| Compound | System | Theory | Remark | Result |
|---|---|---|---|---|
| rutile TiO2/SiO2 (001) superlattice | 3 and 3 cation planes in turn, stress-free, space group Amm2, the ideal rutile cell's axes a ≤ b, single domain at 0 K and fixed strain | r²SCAN+rVV10 with PBEsol's Born charges and ε∞ | this method missed its lab check; the cell is polar, so this may be a frozen ferroelectric's response; undoped rutile TiO2 comes out much too soft | permittivity between fields of ±1 MV/cm (normal to the layers) 21.8; polarization induced by 1 MV/cm (normal to the layers) 1.85 μC/cm²; energy density stored at 1 MV/cm (normal to the layers) 0.92 J/cm³ |
| rutile TiO2 supercell (8 formula units) containing 1 oxygen vacancy and 2 Nd substituting for Ti | lowest-energy ordering found, stress-free lattice, symmetry P1, ideal rutile axes chosen so that a ≤ b, single domain, mechanically clamped response at 0 K | DFT (LDA) | the same calculation in r2SCAN+rVV10 missed its lab check; the rutile cell is partly reconstructed; undoped rutile TiO2 comes out much too soft | permittivity between fields of ±1 MV/cm (along c) 30.4; polarization induced by 1 MV/cm (along c, in the stiffer sense) 2.57 μC/cm²; energy density stored at 1 MV/cm (along c, in the stiffer sense) 1.27 J/cm³; polarization induced by 1 MV/cm (along c, in the softer sense) 2.64 μC/cm²; energy density stored at 1 MV/cm (along c, in the softer sense) 1.32 J/cm³ |